compound & system & functional & on-site force constant of Zn (in any direction) [eV/Å²] \\
\hline
zincblende AlP & interstitial zinc atom, q = +2 & HSE06 hybrid DFT & 6.7 \\